DFT results

Crystal; Symmetry; System; Theory; Remark; Result
Bi4InSbTe9; Cm; -; MACE-MPA-0+D3(BJ) (machine-learned potential); without LO-TO splitting; ω_max(Γ) 159 cm⁻¹
ordered Sn₀.₂₅Si₀.₇₅O₂; Immm, No. 71; V_Si⁰ center (site 1 of 2), 36-atom cell; DFT-r2SCAN; -; "total spin moment ms of the cell 3.998 Bohr magnetons; max. atomic spin moment ms 0.534 Bohr magnetons"
Sb₂Te₃; R3̄m, No. 166; 2D sheet, 2 layers; DFT (LDA); -; ionization potential 4.93 eV
Re₂B; I4/mcm, No. 140; (101) surface plane, 7.0 Å film; DFT (LDA); -; "mean NN distance 2.237 Å; distance between the top and bottom atomic planes of the slab 5.472 Å; shortest interatomic distance 2.191 Å"
BiSbSeTe₂; R3m, No. 160; -; PBE+D3(BJ); -; "cell length a 4.249 Å; c 29.22 Å; ρ 7.252 g cm⁻³; mean NN distance 2.988 Å; average interlayer spacing 9.740 Å"
AlBN2; Cm; (010) surface, 4.1 Å film; optB88-vdW; -; ionization potential 5.13 eV
AlB2N3; I-4m2; (100) surface, 6.8 Å film; PBEsol+D3; -; calculated band gap 1.40 eV
ZrTiSe2Te2; Pm; Cl substituting for Se (next to 2 Ti and 1 Zr), 1 in 8; PBE+D3(BJ); -; ΔE_sub -0.60 eV
hexagonal Gd₂O₃; -; (0001) surface plane, 11.5 Å film; DFT-PBEsol; -; magnetization M 2.80 μB per atom
WMoTe4; P-6m2; Br substituting for Te (next to 3 W), 6.25% Br; rev-vdW-DF2; -; "cell length a 3.511 Å; c 14.17 Å; mean distance between the dopant and its 3 nearest neighbours 2.636 Å; volume change per atom -0.820 %"
TaSnS3Se; Pm; -; r²SCAN+D3(BJ); -; "cell length a 5.893 Å; b-axis length 3.595 Å; c 6.523 Å"
Al₄Te₂SeS; P3m1, No. 156; Sn_Al center (site 2 of 4), 1 in 16; PBE+D3(BJ); -; "cell length a 3.882 Å; c 16.40 Å; mean distance between the dopant and its 4 nearest neighbours 2.687 Å; volume change per atom 0.802 %"